Computed values

Ta$_3$Mo$_5$ in Im$\bar{3}$m, cubic
functional: vdW-DF3-opt1
DOS within ~0.2 eV of E$_F$: 0.509 states/eV per atom

Cd$_3$Zn$_3$SeTe$_5$ in P3m1, trigonal, +2% uniaxial deformation along [0001]
functional: GLLB-SC
calculated smallest direct gap: 0.683 eV

InAlP2 in P-4m2, +0.5% biaxial strain in the (110) plane
functional: BEEF-vdW
V/N: 24 A^3/atom

TiRhCuGa in F$\bar{4}$3m, cubic
functional: MACE-MPA-0 (machine-learned potential)
enthalpy of formation: -0.5 eV/atom

In$_2$PdNi in P4/mmm, tetragonal
functional: HSE06
elastic Debye temperature θ$_D$: 272.9 K

BePb$_4$SSe$_4$ in R3m, rhombohedral
functional: PBEsol
reciprocal of the direction-averaged inverse hole effective mass: 0.524 m₀

PtAsO$_2$F$_6$ in Cmmm, orthorhombic
functional: r2SCAN+D3(BJ)
calculated band-gap energy: 0.0 eV

Ca3Pd2Au in P4/mmm
functional: PBEsol
remark: without LO-TO splitting
highest phonon wavenumber at q = 0 (without LO–TO splitting): 232 1/cm